DFT results

Task: estimate the r²SCAN+rVV10 result for the reaction Si-CH3 + HF → Si-F + CH4 of one molecule with one Si-CH3 bond in amorphous hydrogenated silicon carbide (a-SiC:H) containing 42 at.% hydrogen (Si40C44H60 model) (one representative bond, d(Si–C) = 1.88 Å, attacked Si bound to 1 H + 3 C, leaving C to 3 H + 1 Si, angles to the bond at C = 109°, 111°, 115°) (remark: not checked against measurements; the glass is a bond-switching model).
Answer: E(pre-reaction complex) − E(empty glass) − E(free molecule) 0.12 eV